[DFT-PBE] rhombohedral MgAg₄Cd₂Sn in #166, uniaxially strained by -1.5% along [0001]: theoretical band gap = 0.0 eV